DFT results

trigonal CdZnTe₂ (cadmium zinc telluride) (P3m1, trigonal), substitutional Ag on the Zn site, 1 out of 9 by r²SCAN+rVV10 -> calculated widest DOS gap near the Fermi level EF 1.263 eV, calculated energy separation between the highest filled and lowest empty states 0.000 eV
orthorhombic Ba-Sr-Pd compound BaSr₂Pd (Cmcm, orthorhombic), substitutional Ca on the Sr site, 1 out of 12 by DFT (r2SCAN) -> substitution energy -0.04 eV
hexagonal Ni₂Ge (nickel germanide) (P6₃/mmc, hexagonal) by MS-PBEl -> electronic density of states near the Fermi level (within about 0.4 eV) 0.559 states/eV per atom
TaNb2Mo5 (I4/mmm), Zr substituting for Nb, 1 in 8 by DFT (r2SCAN) -> unit-cell parameter a 4.535 Å, cell parameter along the c axis 12.83 Å, average distance from the dopant site to its 8 nearest neighbors 2.817 Å, change in cell volume per atom 0.578 %